Computed values

compound & case & method & mean atomic charge of Zr from Bader analysis [e] & mean atomic charge of O from Bader analysis [e] \\
\hline
P21/c ZrO2 & clamped to the polar phase's (101) plane at +2% biaxial strain, in its own lowest orientation & r2SCAN+rVV10 & 2.68 & -1.34 \\